Computed values

Task: estimate the r2SCAN+rVV10 result for the (100) surface of SOF2 (space group Pmn21).
Answer: γ_surf 0.08 J m⁻²

Task: estimate the HSE06+D3 result for rhombohedral Al2SeS2 (space group R3m, no. 160).
Answer: ΔE_f -1.13 eV per atom